Crystal	Space group	Functional	Formation enthalpy [eV/atom]
HgZnSnSeS3	P1	PBEsol	-0.4
FeCrTe2	P-3m1, no. 164	SevenNet-0 (machine-learned potential)	0.0